First-principles data

freestanding Hf0.5Zr0.5O2 membrane with (011) faces and 8 cation layers, derived from the polar oIII polymorph (Pca2_1), polarization along the c axis, alternating Hf/Zr layers, OH⁻ added to the positive side and H⁺ to the negative side, 1 of each per 37 Å² surface cell; HSE06 on r2SCAN+rVV10 geometries (remark: not checked against measurements; rough, as the bare film leaves this phase); reaction energy relative to the bare film per pair of charges added to the surfaces, with uptake of H2O (negative if favorable): -0.748 eV
B2* on Al/Rh-terminated RhAl(110); r2SCAN+rVV10//rev-vdW-DF2 (remark: the same calculation in rev-vdW-DF2 missed its lab check); formation energy relative to BH3(g) and H2(g): -0.65 eV